[r2SCAN+rVV10] La₃MnBi₅ (P6₃/mcm, No. 193): E_f = -0.85 eV per atom
[DFT-r2SCAN] SrPbTi2O6 (Imm2): E_f = -2.99 eV per atom
[r2SCAN+rVV10] Cs₂PdCl₅ (P4/mmm, No. 123): E_f = -1.61 eV per atom
[DFT-r2SCAN] LiTaMoO₆ (R3, No. 146): E_f = -2.53 eV per atom
[DFT-r2SCAN] Sc₂SnN (P6₃/mmc, No. 194): E_f = -1.41 eV per atom
[DFT-r2SCAN] RaHfN₂ (P4/nmm, No. 129): E_f = -1.46 eV per atom
[DFT-r2SCAN] PrInSn₂ (P4/mmm, No. 123): E_f = -0.55 eV per atom
[DFT-r2SCAN] Sr₂PbMoO₆ (R3, No. 146): E_f = -2.45 eV per atom